{"formula": "Pd(110)/single-layer Sb₂Te₃ junction", "xc": "r2SCAN+rVV10", "remark": "the sheet didn't stay whole", "unrelaxed work of separation [J/m²]": 3.81, "spacing [Å]": 1.52, "work function of the contact [eV]": 4.85, "change of vacuum level on adding the sheet [eV]": -0.120}
{"formula": "NaCl-type YBi", "xc": "r2SCAN+rVV10", "volume [Å³/atom]": 31.1}
{"formula": "K₂HfO₃", "sg": "No. 62", "case": "partner: Au(111)", "xc": "r2SCAN+rVV10", "work of adhesion to Au(111) by r2SCAN+rVV10 [J/m²]": 0.38, "wetting ratio with Au(111) by r2SCAN+rVV10": 0.16, "energy of the interface with Au(111) by r2SCAN+rVV10 [J/m²]": 1.35}
{"formula": "zircon-type TbAsO₄(110) grown on orthorhombic InGaN₂(100) [wurtzite (11-20)]", "xc": "r2SCAN+rVV10 with HSE06 band edges", "remark": "4f levels left out", "valence offset (film less substrate) [eV]": -2.22, "conduction offset (film less substrate) [eV]": 2.18}